Simulation summary

Within DFT-PBEsol, VTiO3 [R3c] (remark: not the ground state; doubtful: the moment doesn't fit the electron count, so bands are partly filled on this k-mesh) is found to have a maximum local spin moment of 1.010 Bohr magnetons.